We ran ωB97M-V//ωB97X-D3(BJ) on loss of Br⁺ from gas-phase NiClBr⁺ leaving neutral NiCl (remark: not checked against measurements; a ground state's spin is unsure; an electronic state is unsure) and found that its ΔE of dissociation at 0 K is 4.05 eV.

We ran HSE06 on r2SCAN geometries on a Zn atom (bonded to 4 O; to 5 O without the defect; 3.68 Å from the defect) at an O vacancy (charge +2; the missing O was bonded to 3 In and 1 Zn; nearest metals In at 2.2 Å, In at 2.4 Å, Zn at 2.5 Å, In at 2.5 Å and Zn at 3.1 Å) in InGaZnO4 in the amorphous phase (remark: such values missed their lab check; a learned potential made the glass) and found that its C_Q(⁶⁷Zn) is 38.8 MHz.

When the reaction Al(CH3CH(CH2)CH3)2(acac)* → Al(CH3CH(CH2)CH3)2* + acac* on Al-terminated RuAl(100) (acac: acetylacetonate) is calculated with rev-vdW-DF2 (remark: this method puts whole depositions too far uphill), the reaction energy with each species adsorbed separately is 1.59 eV.

When MoCl5 adsorbed on a full inhibitor layer of (dimethylamino)dimethyl(octyl)silane (bound by SiMe2(nOct)(NMe2) + H* → SiC10H23* + C2H7N; 2.7 per nm²), less one molecule per cell, on a-Al2O3 slab with 7.2 surface OH per nm² (1.11 nm² cell, gas at 10 Pa) is calculated with transition-state theory on r2SCAN+rVV10 (remark: not checked against measurements; energies may be too low, as the slab itself rearranged; it binds more strongly between the inhibitors; one patch of a glass that a learned potential made; rates may be too high at low temperature; the slab has a lower form; with estimated vibrations), the log10 of the equilibrium fractional coverage by the intact molecule at 400 °C, ignoring reactions is -7.1.

We ran rev-vdW-DF2 on single In atom on freestanding 1H-phase TaS2 monolayer with two S vacancies on opposite faces at nearest sites (at the transition state for passing through) and found that its out-of-plane distance from the centre plane of the sheet is 0.02 angstrom, its electrons lost by In according to Bader charge analysis is 0.01 e, its Hirshfeld moment on In is 0.00 μB, its net spin magnetization is 0 μB, its shortest In–Ta distance d_min is 2.66 angstrom and its distortion energy of the sheet is 2.57 eV.

When RuCp2 adsorbed on bare bixbyite Y2O3(111) (coverage 0.52 per nm², intact) is calculated with RPBE-D3//r2SCAN+rVV10 (remark: not checked against measurements), the adsorption energy E_ads (negative = exothermic) is -1.00 eV.

We ran RPBE ΔSCF on r2SCAN+rVV10 geometries on an O atom (bonded to H and O; donating an H bond to N) of intact adsorbed H2O2 on clean TiN(100) (coverage 0.86 per nm²) (remark: its lab check passed, but had no case like this; at best metastable, as a reacted form is lower) and found that its O 1s core-level binding energy relative to EF (calibrated against one experimental peak) is 532.13 eV.

We ran r2SCAN+rVV10 on a surface N atom (bonded to 2 H and Si, and to Hf of the adsorbate; donating an H bond to N; 0.1 Å below the adsorbate-free surface's top heavy atom; one of 3 alike) beside the adsorbed product of the step Hf-N-H* + SiH2Cl2 → Hf-N-SiH2Cl* + HCl (earlier: HfCl4 binds at N-H and loses Cl as HCl, then NH3 replaces the grafted group's Cl with NH2, releasing HCl (three times)) on Si3N4(0001) (β phase, NH2: 6.0 nm⁻², NH: 6.0 nm⁻²) (coverage 0.67 per nm²) (remark: the product may have lower forms) and found that its shortest N–H bond is 1.02 angstrom, its d_max(N–H) is 1.03 angstrom, its length of the N–Si bond is 1.78 angstrom, its interatomic distance of the N-Hf bond (substrate to adsorbate) is 2.29 angstrom and its H-to-acceptor separation in the H bond donated to nitrogen is 2.02 angstrom.

We ran RPBE//rev-vdW-DF2 on an adlayer of atomic Zr on Si-terminated ZrSi2(021) (axes c < a < b) (0.92 nm² cell) (remark: not checked against measurements; the surface itself rearranges; may be far too high, as forms that rebuild the surface were set aside) and found that its E_f per adsorbate at 14.2 nm⁻² (average, referenced to bulk Zr) is 0.08 eV.

When CF adsorbed on hydroxylated α-quartz SiO2(0001) with 9.7 geminal OH groups per nm² (coverage 0.70 per nm², reacted: CHOF (with OH from the surface, on Si)) is calculated with rev-vdW-DF2//r2SCAN+rVV10 (remark: the same calculation in r2SCAN+rVV10 missed its lab check; other products may be lower), the adsorption energy of the reacted state relative to the gas-phase molecule (negative if exothermic) is -1.79 eV.

We ran ωB97M-V//ωB97X-D3(BJ) on the gas-phase dissociation WCp2H2⁺ → WCp2H⁺ + H (remark: not checked against measurements) and found that its ΔE of dissociation at 0 K is 2.90 eV.

When the fifth transition state in the aqueous cleavage of the Si-N bond of Si(NH2)3-NH2 (a cluster model of silicon nitride) by HF with H3O⁺ (3 further explicit waters, etchant at 1 mol/L, its parts already together, associative path; at this point: Si-N breaks) is calculated with B3LYP-D4/C-PCM, the d(Si–N) for the bond to the leaving group is 2.875 angstrom and the unsigned wavenumber of the imaginary mode is 92 cm-1.